Computed values

non-crystalline InGaZnO₄, O atom (bonded to 1 Ga and 2 Zn; 3.24 Å from the defect) at an O vacancy (charge 0; the missing O was bonded to 2 In and 1 Zn; nearest metals Zn at 1.7 Å, In at 1.8 Å, In at 2.2 Å, Zn at 2.7 Å and Zn at 3.1 Å) by DFT-r2SCAN (remark: not checked against measurements; a learned potential made the glass; with the core hole its sign may differ) → O 1s BE shift (initial state only) vs. mean O BE of the defect-free film -0.08 eV, initial-state O 1s core-level binding energy shift relative to the same atom in the defect-free structure 0.10 eV